First-principles data

At the r²SCAN level, orthorhombic Ca5Ge2P6 in Pbam shows a √⟨u²⟩ per Cartesian component for Ca at 298 K of 0.098 angstrom, a √⟨u²⟩ per Cartesian component for Ge at 298 K of 0.085 angstrom and a √⟨u²⟩ per Cartesian component for P at 298 K of 0.090 angstrom. At the r²SCAN level, triclinic Ba2Zn7F18 in P-1 shows a √⟨u²⟩ per Cartesian component for Ba at 298 K of 0.100 angstrom, a √⟨u²⟩ per Cartesian component for Zn at 298 K of 0.090 angstrom and a √⟨u²⟩ per Cartesian component for F at 298 K of 0.109 angstrom. At the r²SCAN level, Nb4SiSe8 in R3m shows a √⟨u²⟩ per Cartesian component for Nb at 298 K of 0.076 angstrom, a √⟨u²⟩ per Cartesian component for Si at 298 K of 0.079 angstrom and a √⟨u²⟩ per Cartesian component for Se at 298 K of 0.084 angstrom. At the r²SCAN level, La4N2Se2S in C2/m shows a √⟨u²⟩ per Cartesian component for La at 298 K of 0.088 angstrom, a √⟨u²⟩ per Cartesian component for N at 298 K of 0.093 angstrom, a √⟨u²⟩ per Cartesian component for Se at 298 K of 0.107 angstrom and a √⟨u²⟩ per Cartesian component for S at 298 K of 0.096 angstrom. At the r²SCAN+rVV10 level, Ba3TaAs3O in Pnma shows a √⟨u²⟩ per Cartesian component for Ba at 298 K of 0.111 angstrom, a √⟨u²⟩ per Cartesian component for Ta at 298 K of 0.090 angstrom, a √⟨u²⟩ per Cartesian component for As at 298 K of 0.114 angstrom and a √⟨u²⟩ per Cartesian component for O at 298 K of 0.105 angstrom. According to r²SCAN, triclinic Y2GeO4(CO3) in P-1 has a √⟨u²⟩ per Cartesian component for Y at 298 K of 0.072 angstrom, a √⟨u²⟩ per Cartesian component for Ge at 298 K of 0.062 angstrom, a √⟨u²⟩ per Cartesian component for C at 298 K of 0.075 angstrom and a √⟨u²⟩ per Cartesian component for O at 298 K of 0.088 angstrom. At the r²SCAN+rVV10 level, YCu2ScTe4 in P2/m shows a √⟨u²⟩ per Cartesian component for Y at 298 K of 0.104 angstrom, a √⟨u²⟩ per Cartesian component for Cu at 298 K of 0.127 angstrom, a √⟨u²⟩ per Cartesian component for Sc at 298 K of 0.114 angstrom and a √⟨u²⟩ per Cartesian component for Te at 298 K of 0.105 angstrom. At the r²SCAN+rVV10 level, BaMo3Te3 in P63/m shows a √⟨u²⟩ per Cartesian component for Ba at 298 K of 0.107 angstrom, a √⟨u²⟩ per Cartesian component for Mo at 298 K of 0.070 angstrom and a √⟨u²⟩ per Cartesian component for Te at 298 K of 0.089 angstrom. According to r²SCAN, monoclinic CsNH2SO3 in P2_1/c has a √⟨u²⟩ per Cartesian component for Cs at 298 K of 0.158 angstrom, a √⟨u²⟩ per Cartesian component for N at 298 K of 0.158 angstrom, a √⟨u²⟩ per Cartesian component for H at 298 K of 0.202 angstrom, a √⟨u²⟩ per Cartesian component for S at 298 K of 0.137 angstrom and a √⟨u²⟩ per Cartesian component for O at 298 K of 0.175 angstrom. According to r²SCAN+U, monoclinic MnAlO(PO4) in P2_1/c has a √⟨u²⟩ per Cartesian component for Mn at 298 K of 0.090 angstrom, a √⟨u²⟩ per Cartesian component for Al at 298 K of 0.075 angstrom, a √⟨u²⟩ per Cartesian component for P at 298 K of 0.074 angstrom and a √⟨u²⟩ per Cartesian component for O at 298 K of 0.098 angstrom. At the r²SCAN level, trigonal NiMnSe2 in P-3m1 shows a √⟨u²⟩ per Cartesian component for Ni at 298 K of 0.095 angstrom, a √⟨u²⟩ per Cartesian component for Mn at 298 K of 0.104 angstrom and a √⟨u²⟩ per Cartesian component for Se at 298 K of 0.087 angstrom. According to r²SCAN, beta-SrCN2 in R-3m has a √⟨u²⟩ per Cartesian component for Sr at 298 K of 0.110 angstrom, a √⟨u²⟩ per Cartesian component for C at 298 K of 0.106 angstrom and a √⟨u²⟩ per Cartesian component for N at 298 K of 0.124 angstrom. At the r²SCAN level, BC8 Si shows a √⟨u²⟩ per Cartesian component for Si at 298 K of 0.081 angstrom. According to r²SCAN+U, rhombohedral Mg2TaVO6 in R3 has a √⟨u²⟩ per Cartesian component for Mg at 298 K of 0.074 angstrom, a √⟨u²⟩ per Cartesian component for Ta at 298 K of 0.056 angstrom, a √⟨u²⟩ per Cartesian component for V at 298 K of 0.059 angstrom and a √⟨u²⟩ per Cartesian component for O at 298 K of 0.073 angstrom. At the r²SCAN level, Sr2Al6O11 in Pnnm shows a √⟨u²⟩ per Cartesian component for Sr at 298 K of 0.092 angstrom, a √⟨u²⟩ per Cartesian component for Al at 298 K of 0.064 angstrom and a √⟨u²⟩ per Cartesian component for O at 298 K of 0.083 angstrom. At the r²SCAN level, orthorhombic CsH2PO2 in Pnma shows a √⟨u²⟩ per Cartesian component for Cs at 298 K of 0.210 angstrom, a √⟨u²⟩ per Cartesian component for H at 298 K of 0.352 angstrom, a √⟨u²⟩ per Cartesian component for P at 298 K of 0.225 angstrom and a √⟨u²⟩ per Cartesian component for O at 298 K of 0.251 angstrom. According to r²SCAN+U, trigonal NiGeTeO6 in P-31c has a √⟨u²⟩ per Cartesian component for Ni at 298 K of 0.069 angstrom, a √⟨u²⟩ per Cartesian component for Ge at 298 K of 0.058 angstrom, a √⟨u²⟩ per Cartesian component for Te at 298 K of 0.053 angstrom and a √⟨u²⟩ per Cartesian component for O at 298 K of 0.069 angstrom. At the r²SCAN+rVV10 level, tetragonal Ga2GeTe in I-42d shows a √⟨u²⟩ per Cartesian component for Ga at 298 K of 0.109 angstrom, a √⟨u²⟩ per Cartesian component for Ge at 298 K of 0.101 angstrom and a √⟨u²⟩ per Cartesian component for Te at 298 K of 0.097 angstrom. According to r²SCAN, SrZnO2 in Pnma has a √⟨u²⟩ per Cartesian component for Sr at 298 K of 0.079 angstrom, a √⟨u²⟩ per Cartesian component for Zn at 298 K of 0.077 angstrom and a √⟨u²⟩ per Cartesian component for O at 298 K of 0.087 angstrom. At the r²SCAN+U level, trigonal NiIrF6 in P-31c shows a √⟨u²⟩ per Cartesian component for Ni at 298 K of 0.083 angstrom, a √⟨u²⟩ per Cartesian component for Ir at 298 K of 0.072 angstrom and a √⟨u²⟩ per Cartesian component for F at 298 K of 0.105 angstrom. According to r²SCAN+U, orthorhombic FePdPt2O6 in Cmmm has a √⟨u²⟩ per Cartesian component for Fe at 298 K of 0.080 angstrom, a √⟨u²⟩ per Cartesian component for Pd at 298 K of 0.056 angstrom, a √⟨u²⟩ per Cartesian component for Pt at 298 K of 0.050 angstrom and a √⟨u²⟩ per Cartesian component for O at 298 K of 0.068 angstrom. According to r²SCAN+rVV10, monoclinic K7Fe5S10 in C2/c has a √⟨u²⟩ per Cartesian component for K at 298 K of 0.154 angstrom, a √⟨u²⟩ per Cartesian component for Fe at 298 K of 0.113 angstrom and a √⟨u²⟩ per Cartesian component for S at 298 K of 0.130 angstrom. At the r²SCAN+rVV10 level, hexagonal BaAgBi in P6_3/mmc shows a √⟨u²⟩ per Cartesian component for Ba at 298 K of 0.111 angstrom, a √⟨u²⟩ per Cartesian component for Ag at 298 K of 0.130 angstrom and a √⟨u²⟩ per Cartesian component for Bi at 298 K of 0.111 angstrom. According to r²SCAN, Fe5Al8 in I-43m has a √⟨u²⟩ per Cartesian component for Fe at 298 K of 0.074 angstrom and a √⟨u²⟩ per Cartesian component for Al at 298 K of 0.097 angstrom.